Computed values

Q: What does r2SCAN+U give for monoclinic CuV5O12 in C2, No. 5?
A: The computed Eg is 0.21 eV.

Q: What does r2SCAN+rVV10 give for tetragonal La3GaSeBr2 in P4/mmm, No. 123?
A: The average volume per atom is 32.4 Å³ per atom.

Task: estimate the r2SCAN result for monoclinic Ta11PtSi24 in C2, No. 5.
Answer: net magnetic moment μ 0.00 Bohr magnetons per atom

Task: estimate the HSE06 result for monoclinic Hg3Se2S in Cc, No. 9.
Answer: average volume per atom 28.2 Å³ per atom

Task: estimate the r2SCAN result for the rhombohedral Ti8C3N2 (0001) surface in R-3m, No. 166.
Answer: work function 4.68 eV

Task: estimate the PBEsol result for rhombohedral SrNi3 in R-3m, No. 166.
Answer: highest magnetic moment on any atom 0.39 Bohr magnetons, magnetization 0.15 T, magnitude of the spin polarisation of the Fermi-level density of states 43 % and energy of the lowest non-ferromagnetic order relative to the ferromagnetic state 8 meV per magnetic atom

Q: What does r2SCAN+rVV10 give for the (10-10) surface of Ti4GeN3 in P63/mmc?
A: The work function is 3.19 eV.

Q: What does HSE06+D3 give for Bi2In4S9 in P21/m?
A: The formation energy from the elements is -0.63 eV/atom.

Task: estimate the r2SCAN result for rhombohedral BiAl(BO3)2 in R-3, No. 148.
Answer: average volume per atom 10.2 Å³ per atom

Q: What does HSE06 give for rhombohedral BaPb(BO3)2 in R-3, No. 148?
A: The computed lowest direct bandgap is 4.23 eV, the computed band gap in the presence of spin-orbit coupling is 3.71 eV, the ρ_calc is 5.63 g/cc and the formation energy with respect to competing phases is -4 meV/atom.

Q: What does r2SCAN give for PtSnSb in P2/m?
A: The ρ_calc is 10.17 g/cc, the formation energy with respect to competing phases is 22 meV/atom, the E_coh per atom is 4.30 eV/atom and the density of states at the Fermi level is 0.46 per eV per atom.

Task: estimate the r2SCAN result for hexagonal elemental tantalum in P6_3/mmc, No. 194 (spin-unpolarized).
Answer: ρ_calc 16.19 g/cc, E_coh per atom 7.87 eV/atom and density of states at the Fermi level 0.445 per eV per atom
In the lab, Ta (Im-3m) shows a density of 16.6 g/cm³ (bulk) and a cohesive energy of 783 kJ/mol (atomisation enthalpy).

Task: estimate the r2SCAN result for the rhombohedral Sm2Rh3Zn (01-12) surface in R-3m, No. 166.
Answer: E_surf 1.52 J/m^2

Task: estimate the r2SCAN result for orthorhombic NdNi4Cu in Cmmm, No. 65 (remark: 4f moments left out; the magnetic order is undecided).
Answer: highest magnetic moment on any atom 0.27 Bohr magnetons, magnetization 0.11 T, magnitude of the spin polarisation of the Fermi-level density of states 39 % and energy of the lowest non-ferromagnetic order relative to the ferromagnetic state 1 meV per magnetic atom

Task: estimate the the study of adsorption in HSE06 (starting from r2SCAN's structures) result for the (023) surface of Pd5Ge in C2/m (slab: large).
Answer: sulfur adsorption energy calculated with the HSE06 hybrid functional -1.413 eV

Q: What does r2SCAN+U give for tetragonal MgTiTeO6 in P4_2nm, No. 102?
A: The bulk elastic modulus is 185 GPa.

Q: What does r2SCAN, against HSE06's band edges give for Ti(W) in orthorhombic ordered W0.5Mo0.5O3 in Amm2, No. 38?
A: The donor level below the CBM is 1.31 eV, the acceptor level above the VBM is 1.42 eV and the energy separation between the deepest defect level and the nearest band edge is 1.31 eV.

Q: What does HSE06 give for AgMgInSe3 in Cm?
A: The formation energy from the elements is -0.82 eV/atom.

Q: What does r2SCAN+rVV10 give for tetragonal Ba4SnSb4 in P4_2/nmc, No. 137?
A: The shear modulus is 16 GPa and the tensile modulus is 42 GPa.

Task: estimate the r2SCAN result for the tetragonal Mo4Cr3 (001) surface in I4/mmm, No. 139 (spin-unpolarized).
Answer: E_surf 3.67 J/m^2

Task: estimate the HSE06 result for CuPt-ordered Ga0.5Al0.5As.
Answer: computed Eg 1.78 eV

Task: estimate the r2SCAN result for the monoclinic Sr3Ga2O6 (010) surface in P2_1, No. 4.
Answer: E_surf 0.91 J/m^2

Q: What does r2SCAN give for LiNi5Si3 in P63/mcm?
A: The average volume per atom is 10.8 Å³ per atom.

Task: estimate the r2SCAN result for the triclinic Ag8BiGa7Se8S8 (010) surface in P1, No. 1.
Answer: E_surf 0.30 J/m^2